Calculated properties

| Formula | Symmetry | Theory | E_form [eV/atom] |
|---|---|---|---|
| LuCrSe3 | Pnma | r2SCAN+rVV10 | -1.38 |
| ZnMnS2 | Pmc21 | r2SCAN meta-GGA | -1.04 |